GaN (P63mc) with Te on 6.25% of the N sites (2.7×10²¹ cm⁻³), periodic array of neutral dopants, at the undoped r2SCAN lattice, no spin-orbit coupling
functional: LAK on r2SCAN geometries
remark: not checked against measurements; its carriers are neither clearly free nor bound; the valence band edge is ill-defined
mean energy of the Te p level in the valence band (above the valence band edge): -0.15 eV
bottom of the Te p level in the valence band (above the valence band edge): -0.34 eV
top of the Te p level in the valence band (above the valence band edge): 0.03 eV
filling of the Te p level in the valence band: 100 %
share on Te of the Te p level in the valence band: 31 %